Calculated properties

Al6 Co2 Ni3 Rh1 (Amm2, No. 38), Co_Al^0 defect (next to 6 Al, 4 Co, 2 Ni and 2 Rh), 24-atom cell by PBEsol+DMFT -> largest persistent d-electron local moment in the paramagnet 1.701 μB, largest equal-time local magnetic moment of any d shell 1.911 μB
Ti2In (P63/mmc), neutral C interstitial, 36-atom cell, from the pure elements by HSE06 (remark: doubtful: it includes the strain energy of another functional's geometry) -> defect formation energy -0.75 eV
MnCuFeGe3 (Imma) by PBEsol -> net spin moment 0.28 μB per atom
O7 V1 Y3 (C2221, No. 20), v_O^0 defect (site 1 of 5), 44-atom cell by PBEsol -> total spin magnetic moment of the cell 2 μB, maximum site-projected spin moment 0.478 μB
Al1 B1 N2 (P-4m2, No. 115), V_B^0 defect, 32-atom cell by WC (remark: doubtful: the cell, or its vacuum, may be too small for this result) -> total spin magnetic moment of the cell 0.500 μB, maximum site-projected spin moment 0.228 μB
Sr3Ga2As4 (C2/c) by PBEsol -> ΔHf -0.87 eV/atom
S2 Se4 Sn2 Ta1 (P3m1, No. 156), V_Ta^0 defect, 36-atom cell by HISS -> density of states within about 0.4 eV of the Fermi energy 0.143 states/eV per atom
MgPb4S4Se (C2/m) by r2SCAN -> mean atomic volume 25.6 Å³ per atom
CsYSnCl6 (P312), (11-20) surface, 3.6 Å film by HSE12s -> IP 7.06 eV
CaMg6Cu6 (C2/m), neutral Cu vacancy (site 2 of 2), 26-atom cell by PBEsol -> density of states within about 0.4 eV of the Fermi energy 0.433 states/eV per atom
Hf1 In2 Pt4 Sc1 (P-6m2, No. 187), V_Sc^0 defect, 32-atom cell, from the pure elements by PBEsol -> defect formation energy 4.38 eV
WRuO4 (Cmmm) by PBEsol -> calculated energy band gap 0.00 eV